Crystal, System, Functional, Remark, Result
P-4m2 phase of Si₃Ge with indium substituted for 2.08% of its germanium atoms (2.5×10²⁰ dopants per cm³), "neutral dopants arranged periodically in an ordered alloy, fixed undoped r2SCAN cell, without spin-orbit interaction", r2SCAN, not checked against measurements, number of free holes per dopant atom 1
"Ga-doped SiGe (F-43m, 8.7×10²⁰ cm⁻³, 3.7% of Ge sites substituted)", "neutral dopants arranged periodically in an ordered alloy, fixed undoped r2SCAN cell, without spin-orbit interaction", HSE06 on r²SCAN geometries, not checked against measurements, number of free holes per dopant atom 1; calculated intrinsic band gap of the host material 1.100 eV